Simulation summary

| Compound | Symmetry | System | Theory | Remark | Result |
|---|---|---|---|---|---|
| IrCo3(11-20) slab | P-6m2, no. 187 | t_film = 3.9 Å | PBEsol | - | E_vac − EF 4.6 eV |
| Sr2Pd4As3 | C2, no. 5 | - | r²SCAN | - | density of states N(E) averaged over approximately EF ± 0.4 eV 0.391 states/eV per atom |
| RbInP(010) slab | C2/m, no. 12 | t_film = 4.2 Å | PBEsol | - | ionisation energy 2.1 eV |
| 1T-NbTe2 | P-3m1 | Ti substituting for Nb, 1 in 9 | r2SCAN+SOC | - | density of states N(E) averaged over approximately EF ± 0.4 eV 0.585 states/eV per atom |
| VNi2Al(110) slab | P4/mmm, no. 123 | t_film = 7.5 Å | r²SCAN | doubtful: it includes the strain energy of another functional's geometry | surface energy γ 2.2 J m⁻² |
| MgLaAgSi2 | I-4m2, no. 119 | - | PBEsol | - | bulk modulus B 85 GPa |
| AsSe2 | C2/m, no. 12 | free-standing 2D crystal, 5-layer | HSE06+D3 | - | conduction band minimum below the vacuum level 4.1 eV |
| Pd2CuSn | P4/mmm, no. 123 | - | HSE06 | - | density of states N(E) averaged over approximately EF ± 0.4 eV 0.391 states/eV per atom |
| Ca2CrNbO6 | P21/c | - | HSE06 | not the ground state | cell volume per atom 11 Å³ per atom |
| CoAl11 | P-3m1, no. 164 | - | MS-PBEl | - | density of states N(E) averaged over approximately EF ± 0.4 eV 0.442 states/eV per atom; spin polarisation in the vicinity of the Fermi level -11.60 %; highest spin moment of any atom 0.856 μB |
| K2NaNbSe4 | I-42m, no. 121 | - | HSE06 | - | cell volume per atom 31 Å³ per atom |
| Sr2Pt3Al4Ge | P-4m2 | - | r²SCAN | - | lattice parameter along the a axis 4.373 Å; lattice parameter c 10.45 Å |